Simulation summary

When the O-Si pair (O(As)–Si(Al)) in B3 AlAs (lowest-energy configuration for each charge state) is calculated with HSE06 (remark: it may have changed its form; not checked against measurements), the formation energy shift for q = 0 under -2% in-plane biaxial strain on (001), energetically preferred orientation is -423 meV.